Computed values

According to PBEsol, at 300 K with vibrations, Sm2ThAlC (P42/mmc) has a PBEsol volume at 300 K including vibrational effects of 24.62 Å^3/atom.
At the PBEsol, at 300 K with vibrations level, ReScCaH$_6$ (F$\bar{4}$3m) shows a PBEsol volume at 300 K including vibrational effects of 9.45 Å^3/atom.
According to PBEsol, at 300 K with vibrations, Nd4N3S (Pm-3m) has a PBEsol volume at 300 K including vibrational effects of 18.66 Å^3/atom.
At the PBEsol, at 300 K with vibrations level, Mn$_2$ThB$_6$ (Immm) shows a PBEsol volume at 300 K including vibrational effects of 9.21 Å^3/atom.